First-principles data

Q: What does AM05 give for a neutral Te vacancy defect (VTe) (site 3 of 4) in Pb7Se3Te4 (space group P1) (42-atom cell, from the pure elements) (remark: doubtful: it includes the strain energy of another functional's geometry)?
A: The defect formation energy is 2.04 eV.

Q: What does PET-OMat-S (machine-learned potential) give for a neutral Ca vacancy defect (VCa) in Ca6HfS8 (space group Fm-3m) (30-atom cell, from the pure elements)?
A: The defect formation energy is 6.86 eV.

Task: estimate the DFT-HSE06 result for a neutral O vacancy defect (VO) (4-fold site) in Ca2PtO4 (space group Cmmm) (28-atom cell, from the pure elements) (remark: doubtful: it includes the strain energy of another functional's geometry).
Answer: defect formation energy 2.94 eV

Q: What does DFT-r2SCAN give for a neutral N vacancy defect (VN) (next to 3 Sc and 3 Zr) in Sc3ZrSn2N2 (space group P3m1) (32-atom cell, from the pure elements)?
A: The defect formation energy is 4.70 eV.